Computed values

With PW91, we obtain for a sheet of W2MoS4Se2 (remark: doubtful) an electron affinity χ of 4.13 eV. With GGA-PBEsol, we obtain for trigonal Sc2AlN3 (space group P-3m1) a calculated electronic band gap of 0.33 eV. With PET-OMAD-S (machine-learned potential), we obtain for diamond cubic Si a Voigt–Reuss–Hill shear modulus of 50.73 GPa, a Young's modulus E in the Hill approximation of 127.6 GPa, an elastic stiffness constant C11 of 137.4 GPa, an elastic stiffness constant C12 of 63.02 GPa and an elastic stiffness constant C44 of 62.44 GPa. Experimentally, it has a shear modulus of 63.7 GPa (diamond cubic, 300 K, square root of c44(c11-c12)/2 from single-crystal constants), a Young's modulus of 162 GPa, a C11 of 165 GPa (cubic, single crystal, 298 K), a C12 of 65 GPa (cubic, single crystal) and a C44 of 79.56 GPa (cubic, single crystal). With PET-OMAD-S+D3(BJ) (machine-learned potential), we obtain for the (11-20) facet of wurtzite ZnTe (space group P63mc) (6.4 Å thick film) a surface energy γ of 0.56 J/m². In the lab, ZnTe (F-43m) shows a surface energy of 0.56 J/m² ((110) face, fracture energy, fracture experiments).